Computed values

| compound | case | theory | remark | layer adsorption energy per F atom, referenced to HF(g) minus ½ H2(g), exothermic negative [eV] |
|---|---|---|---|---|
| F-atom adlayer on ZrSi2(021) (Si-terminated) | axes c < a < b, 4.9 F atoms/nm² | rev-vdW-DF2 | this method missed its lab check on pure metals | -1.33 |